Relaxed structures from a DFT study of a free-standing 0.39 nm thick (111) film of TaC (Fm-3m); 3 atomic layers, both faces Ta-terminated

They can include metastable forms, forms that only their symmetry keeps from distorting, and reference structures, such as a clean host or a free molecule. Many lattices were held, and may come from another functional.

A film (1 C and 2 Ta atoms), relaxed in PBEsol:
3
Lattice="3.1587 0 0 1.5793 2.7355 0 0 0 17.6" pbc="T T F"
Ta 1.579 0.912 7.631
C 3.159 1.824 8.8
Ta 0 0 9.969

A film (1 C and 2 Ta atoms), relaxed in r2SCAN:
3
Lattice="3.1587 0 0 1.5793 2.7355 0 0 0 17.6" pbc="T T F"
Ta 1.579 0.912 7.614
C 3.159 1.824 8.8
Ta 0 0 9.986
